We ran r2SCAN meta-GGA on CN3NbTi3 (space group #156) (remark: doubtful: two programs disagree under PBEsol) and found that its D(E) averaged from about 0.2 eV below to about 0.2 eV above EF is 0.396 states/eV per atom. We ran r2SCAN meta-GGA on ZrTiNi2Cu2In2 (space group P-4m2) and found that its D(E) averaged from about 0.2 eV below to about 0.2 eV above EF is 0.463 states/eV per atom. When L12 Ag3In (uniaxial [111] strain of +0.5%) is calculated with DFT (PBEsol), the D(E) averaged from about 0.2 eV below to about 0.2 eV above EF is 0.295 states/eV per atom and the average band velocity magnitude at EF is 12.21 10⁵ m/s. We ran HISS on GaPtZn2 (space group #123) and found that its D(E) averaged from about 0.2 eV below to about 0.2 eV above EF is 0.175 states/eV per atom. When Mg3Ir2PdIn3 (space group P-62m) is calculated with DFT-LDA, the D(E) averaged from about 0.2 eV below to about 0.2 eV above EF is 0.410 states/eV per atom. We ran r2SCAN meta-GGA on GeMo2 (space group #162) (remark: doubtful: it relaxed to a cell whose proportions differ from the given one's by over 8%) and found that its D(E) averaged from about 0.2 eV below to about 0.2 eV above EF is 0.480 states/eV per atom. We ran HISS on Ir3Pt (space group P4/mmm) and found that its D(E) averaged from about 0.2 eV below to about 0.2 eV above EF is 0.674 states/eV per atom and its average band velocity magnitude at EF is 7.196 10⁵ m/s. We ran SCAN+rVV10 on CuInPt2 (space group #225) and found that its D(E) averaged from about 0.2 eV below to about 0.2 eV above EF is 0.428 states/eV per atom, its average band velocity magnitude at EF is 7.567 10⁵ m/s and its total energy with respect to the I4/mmm structure is 109.6 meV per atom.